DFT results

The reaction O-[C4H12NSi]* + Ta(NMe2)5 → O-Ta(NMe2)4* + [C4H12NSi]NMe2 (Ta(NMe2)5 = pentakis(dimethylamido)tantalum) at a full inhibitor layer of bis(dimethylamino)dimethylsilane (bound by SiMe2(NMe2)2 + H* → SiC4H12N* + C2H7N; 2.1 per nm²) on amorphous SiO2 with 4.1 OH per 100 Å² of surface (1.45 nm² cell) was studied in r²SCAN+rVV10 (remark: not checked against measurements; a higher saddle may lie on the way; an unconfirmed saddle; one patch of a glass that a learned potential made; the slab has a lower form), where its transition-state level, with the zero of energy at the separated reactants equals 2.47 eV and its ΔE‡ (from the adsorbed state) equals 3.29 eV.
The reaction Hf(OtBu)4 → C16H35HfO4* + H* (by C-H scission; Hf(OtBu)4 = tetrakis(tert-butoxo)hafnium) at a full inhibitor layer of acetylacetone (enol) (bound by Hacac → C5H7O2* + ½ H2; 2.7 per nm²) on pristine W(110) (1.48 nm² cell) was studied in optB88-vdW//r²SCAN+rVV10 (remark: not checked against measurements), where its transition-state level, with the zero of energy at the separated reactants equals 1.73 eV, its ΔE‡ (from the adsorbed state) equals 2.85 eV, its transition-state energy difference between the inhibited and uninhibited surfaces (inhibited − uninhibited, each at its best site) equals 4.08 eV and its final-state energy with products adsorbed, relative to reactants at infinite separation equals 1.52 eV.
Within r²SCAN+rVV10, the reaction Hf-O + CH3OH → Hf-OCH3 + H-O of one molecule with one Hf-O bond in vitreous HfO2 (mean over 2 typical bonds) (remark: barely checked against measurements; a learned potential made the glass; probably about 0.2 eV too low, to judge by coupled cluster on molecules; the search is unsure in glasses with a metal; many such bonds gave no path; the molecule may have easier ways to react; at some sites the attacked bond doesn't fully break; at some sites a higher saddle may lie on the way) is found to have a reaction barrier measured from the free molecule and the empty glass of 3.76 eV.
The reaction N-H* + Hf(MeCp)2Me(OMe) → N-Hf(MeCp)2Me* + MeOH (Hf(MeCp)2Me(OMe) = methoxo(methyl)bis(methylcyclopentadienyl)hafnium) at a full inhibitor layer of acetylacetone (enol) (bound by Hacac + NH2* → C5H7O2* + NH3; 3.4 per nm²) on amorphous Si3N4 with 4.3 NH2 and 4.3 NH per nm² (1.16 nm² cell) was studied in r²SCAN+rVV10 (remark: not checked against measurements; from a constrained structure, not a true saddle; its edge-sharing tetrahedra may be unusually reactive; one patch of a glass that a learned potential made; the slab has a lower form), where its transition-state level, with the zero of energy at the separated reactants equals 7.68 eV, its ΔE‡ (from the adsorbed state) equals 8.49 eV and its transition-state energy difference between the inhibited and uninhibited surfaces (inhibited − uninhibited, each at its best site) equals 7.76 eV.
Within optB88-vdW//r²SCAN+rVV10, the reaction Ru(chd)(CO)3 → Ru(chd)(CO)3* (between the inhibitors; Ru(chd)(CO)3 = tricarbonyl(1,3-cyclohexadiene)ruthenium) at a full inhibitor layer of ethanol (bound by EtOH → C2H5O* + ½ H2; 5.7 per nm²), less one molecule per cell, on pristine Ru(0001) (1.57 nm² cell) (remark: not checked against measurements; the top may be a constrained point on the way into the layer) is found to have a transition-state level, with the zero of energy at the separated reactants of 0.40 eV and a ΔE‡ (from the adsorbed state) of 1.28 eV.
The reaction O-[C4H12NSi]* + AlMe2(OiPr) → O-AlMe(OiPr)* + [C4H12NSi]Me (AlMe2(OiPr) = isopropoxodimethylaluminium) at a full inhibitor layer of bis(dimethylamino)dimethylsilane (bound by SiMe2(NMe2)2 + H* → SiC4H12N* + C2H7N; 1.8 per nm²) on amorphous Al2O3 with 7.2 OH per 100 Å² of surface (1.11 nm² cell) was studied in ωB97M-V//r²SCAN+rVV10 (remark: not checked against measurements; one patch of a glass that a learned potential made; the slab has a lower form), where its transition-state level, with the zero of energy at the separated reactants equals 0.63 eV, its ΔE‡ (from the adsorbed state) equals 2.60 eV, its final-state energy with products adsorbed, relative to reactants at infinite separation equals -1.29 eV and its reaction energy between isolated reactants and isolated products equals 0.16 eV.